Task: estimate the r2SCAN + T-matrix and Boltzmann transport result for a F_i center in β-SiC (defects of charge -1 at 1 × 10²⁰ cm⁻³, no scattering by free electrons or holes) (remark: this method missed its lab check on dopants that give free carriers; the defect's scattering is probably a little low).
Answer: mean phonon-defect scattering rate from the force-constant change alone (2 THz) 0.10 ns⁻¹, mean phonon-defect scattering rate from the force-constant change alone (3 THz) 0.56 ns⁻¹, mean phonon-defect scattering rate from the force-constant change alone (4 THz) 1.9 ns⁻¹, mean phonon-defect scattering rate from the force-constant change alone (6 THz) 9.5 ns⁻¹, mean phonon-defect scattering rate from the force-constant change alone (8 THz) 32 ns⁻¹ and mean phonon-defect scattering rate from the force-constant change alone (12 THz) 33 ns⁻¹